Computed values

[HSE06] monoclinic zirconium dioxide (P2_1/c), Co-for-Zr substitution, charge -2, spin 3/2, about C1 symmetry, nucleus: O with 2 Zr at 1.99 to 2.07 Å and 1 Co at 2.10 Å, 2.1 Å from the atom with the most spin: site-projected net spin of p character (PAW sphere) = 0.022 electrons